Computed values

Formula & Space group & Case & Method & Remark & Result \\
\hline
RhNi2AgAl4 & P4/mmm & - & DFT-HSE06 & - & atomic volume 13.2 Å³ per atom \\
BaSr₄Mg & No. 123 & - & mBEEF & - & density of states N(E) averaged over approximately EF ± 0.4 eV 1.176 states/eV per atom \\
V₃Ge₂Sn & No. 156 & - & DFT-HSE06 & doubtful & calculated energy band gap 0.00 eV \\
CaSn₂O₅ & No. 63 & - & DFT-HSE06 & - & calculated minimum direct band gap 3.356 eV \\
Ta₂Ti₃N₅ & No. 187 & on the lattice of Ta2W3N5 & DFT-HSE06 & - & density of states N(E) averaged over approximately EF ± 0.2 eV 0.139 states/eV per atom; near-EF spin polarization -74.35 %; max. atomic spin moment ms 0.656 Bohr magnetons \\
PbTe₂ & No. 140 & +6.75% shear strain between [110] and [001] & DFT-HSE06 & - & strain energy 10.05 meV/atom; σ_shear 1.439 GPa \\
MgCN2 & R-3m & -0.5% biaxial strain in the (11-20) plane & mBEEF & - & calculated energy band gap 4.55 eV \\
Ti₂AlAg & No. 123 & - & DFT-PBEsol & - & lowest ω_opt(Γ) (< 0 if imaginary) 159.7 cm⁻¹ \\
Li₂HgGeS₂Se₂ & No. 5 & - & DFT (LDA) & - & average electron effective mass 0.17 mₑ \\
Gd₃CsNa₂S₆ & No. 12 & - & DFT-HSE06 & - & calculated energy band gap 3.19 eV \\
LiAgZnBr₄ & No. 82 & - & LAK & doubtful & hole conductivity effective mass (directional harmonic mean) 1.305 mₑ \\
Na2LiRhCl6 & R3 & - & optB88-vdW & doubtful: it includes the strain energy of another functional's geometry & ΔHf -1.56 eV/atom \\
K₄Na₂AsP & No. 187 & - & DFT (LDA) & - & atomic volume 28.8 Å³ per atom \\
Ti₃N₂ & No. 167 & on the lattice of Zr3N2 & r²SCAN+D3(BJ) & - & density of states N(E) averaged over approximately EF ± 0.2 eV 0.576 states/eV per atom \\
InBiO₄ & No. 13 & - & DFT-r2SCAN & - & lowest ω_opt(Γ) (< 0 if imaginary) 105.5 cm⁻¹; κl,avg (300 K) 11.94 W/m-K; isotropic average of the lattice thermal conductivity tensor at room temperature in the absence of isotopic disorder 11.95 W/m-K \\
Mg₅InZn & No. 123 & - & optB86b-vdW & - & ΔHf -0.03 eV/atom \\